DFT results

CsB$_2$NbO$_6$ (R$\bar{3}$m, #166) by r2SCAN meta-GGA => lowest optical phonon at the zone centre (negative if imaginary) 67.90 cm⁻¹, mean electronic relative permittivity 3.409, long-wavelength refractive index (mean over directions) 1.846, birefringence (extraordinary less ordinary index) -0.279
ZnIn$_2$S$_2$Se$_2$ (P1, #1), P = 2 GPa by r2SCAN meta-GGA => lowest optical phonon at the zone centre (negative if imaginary) 73.58 cm⁻¹